DFT results

crystal, case, functional, result
[Pd(C2HO4)(H2O)3]+ in water, "square planar, singlet, ligand bound by 1 carboxyl O, protonated at carboxyl O; ligand, in any protonation state: oxalate", B3LYP-D4/C-PCM with no outer waters, bond distance d(O–H) for the H with the most positive atomic charge 0.975 Å; ZPVE 302.4 kJ mol⁻¹; CN(Pd) 4
aqueous [Fe(C4H2O4)(H2O)4]⁺, "octahedral, sextet, ligand bound by 2 carboxyl O; ligand, in any protonation state: maleate", B3LYP-D4/C-PCM with no outer waters, bond distance d(O–H) for the H with the most positive atomic charge 0.973 Å; ZPVE 417.0 kJ mol⁻¹; CN(Fe) 6
aqueous [Cr(C6H4O2)(OH)(H2O)3], "octahedral, quartet, ligand bound by 2 phenolic O; ligand, in any protonation state: catecholate", B3LYP-D4/C-PCM with no outer waters, bond distance d(O–H) for the H with the most positive atomic charge 0.972 Å; ZPVE 457.4 kJ mol⁻¹; CN(Cr) 6
[FeCl3(OH)(H2O)]− in water, "trigonal bipyramidal, sextet", B3LYP-D4/C-PCM with no outer waters, bond distance d(O–H) for the H with the most positive atomic charge 0.972 Å; ZPVE 104.0 kJ mol⁻¹; CN(Fe) 5
aqueous [Cr(C6H5O2)(H2O)4]²⁺ ion, "octahedral, quartet, ligand bound by 1 phenolic O and 1 phenolic OH, protonated at coordinated phenolic O; ligand, in any protonation state: catecholate", B3LYP-D4/C-PCM with no outer waters, bond distance d(O–H) for the H with the most positive atomic charge 0.975 Å; ZPVE 526.6 kJ mol⁻¹; CN(Cr) 6
[Mn(C2HO4)(H2O)4]+ in water, "octahedral, sextet, ligand bound by 2 carboxyl O, protonated at carboxyl O; ligand, in any protonation state: oxalate", B3LYP-D4/C-PCM with no outer waters, bond distance d(O–H) for the H with the most positive atomic charge 0.983 Å; ZPVE 350.0 kJ mol⁻¹; CN(Mn) 6
[Pt(CH3N5)(OH)4(H2O)] in water, "octahedral, singlet, ligand bound by 1 ring N, protonated at ring N; ligand, in any protonation state: 5-aminotetrazolate", B3LYP-D4/C-PCM with no outer waters, bond distance d(O–H) for the H with the most positive atomic charge 0.975 Å; ZPVE 381.2 kJ mol⁻¹; CN(Pt) 6
[VO(C3H3O4)(C3H4O4)(OH)]+ in water, "distorted octahedral, singlet, ligand bound by 4 carboxyl O, protonated at carboxyl O ×3; ligand, in any protonation state: malonate", B3LYP-D4/C-PCM with no outer waters, bond distance d(O–H) for the H with the most positive atomic charge 0.980 Å; ZPVE 429.6 kJ mol⁻¹; CN(V) 6
aqueous [Ce(C3H2O4)2(OH)(H2O)2]²⁻ ion, "distorted pentagonal bipyramidal, doublet, ligand bound by 4 carboxyl O; ligand, in any protonation state: malonate", B3LYP-D4/C-PCM with no outer waters, bond distance d(O–H) for the H with the most positive atomic charge 0.970 Å; ZPVE 433.5 kJ mol⁻¹; CN(Ce) 7
[Ru(C2H5O7P2)(OH)(H2O)2] in water, "octahedral, triplet, ligand bound by 1 alcohol O and 2 phosphoryl O, protonated at phosphoryl O ×2; ligand, in any protonation state: 1-hydroxyethane-1,1-diphosphonate", B3LYP-D4/C-PCM with no outer waters, bond distance d(O–H) for the H with the most positive atomic charge 0.975 Å; ZPVE 424.6 kJ mol⁻¹; CN(Ru) 6